Calculated properties

crystal	case	functional	remark	result
gaseous Y(MeCp)	name: (methylcyclopentadienyl)yttrium	binary-encounter-Bethe (BEB) theory on G0W0 levels//ωB97X-D3(BJ)	not checked against measurements; a ground state's spin is unsure	maximum total electron ionization cross section σ<sub>max</sub> 21.7 Å²; electron energy E<sub>max</sub> at peak ionization cross section 60 eV
gaseous BeBr2	name: beryllium dibromide	binary-encounter-Bethe (BEB) theory on G0W0 levels//ωB97X-D3(BJ)	this method missed its lab check	maximum total electron ionization cross section σ<sub>max</sub> 10.0 Å²
gaseous CdO	name: cadmium monoxide	binary-encounter-Bethe (BEB) theory on G0W0 levels//ωB97X-D3(BJ)	this method missed its lab check; spin-contaminated	maximum total electron ionization cross section σ<sub>max</sub> 6.54 Å²
gaseous Al(allyl)	name: (allyl)aluminium	binary-encounter-Bethe (BEB) theory on G0W0 levels//ωB97X-D3(BJ)	this method missed its lab check	maximum total electron ionization cross section σ<sub>max</sub> 12.2 Å²
gaseous InF3(SMe2)	name: (dimethyl sulfide)trifluoroindium	binary-encounter-Bethe (BEB) theory on G0W0 levels//ωB97X-D3(BJ)	this method missed its lab check	maximum total electron ionization cross section σ<sub>max</sub> 16.5 Å²
gaseous GeCl3(hfac)	name: trichloro(hexafluoroacetylacetonato)germane	binary-encounter-Bethe (BEB) theory on G0W0 levels//ωB97X-D3(BJ)	this method missed its lab check	maximum total electron ionization cross section σ<sub>max</sub> 29.3 Å²